{"formula": "Ti6CSb2", "sg": "Fm-3m, #225", "case": "(111) surface, 4.8-Å-thick slab", "xc": "DFT (PBEsol)", "work function φ [eV]": 4.12}
{"formula": "Sc5BiSe4", "sg": "Immm", "case": "(010) surface, 8.3 Å film", "xc": "DFT (r2SCAN)", "work function φ [eV]": 3.06}
{"formula": "Th2Pd2In", "sg": "P4/mbm", "case": "(100) surface, 15.6 Å film", "xc": "BEEF-vdW", "work function φ [eV]": 3.39}
{"formula": "NbSi", "sg": "P213, #198", "case": "(001) surface, 10.0-Å-thick slab", "xc": "vdW-DF-cx", "work function φ [eV]": 4.17}
{"formula": "RhPd2In6", "sg": "P-3m1, #164", "case": "(11-20) surface, 8.9-Å-thick slab", "xc": "hybrid DFT (HSE06)", "work function φ [eV]": 4.20}
{"formula": "V5W4Ru", "case": "(101) thin film, thickness ≈ 9 Å, indexed as {510} in the underlying cubic cell, Cr substituted for the outermost V", "xc": "DFT (r2SCAN)", "remark": "doubtful", "work function φ [eV]": 4.01}
{"formula": "Mg2InN", "sg": "R-3m, #166", "case": "(11-20) surface, 9.6-Å-thick slab", "xc": "optB88-vdW", "work function φ [eV]": 3.62}
{"formula": "Sr2Sb2Te", "case": "(101) film, about 12 Å thick (on the ordered crystal's own axes)", "xc": "DFT (LDA)", "remark": "doubtful", "work function φ [eV]": 2.84}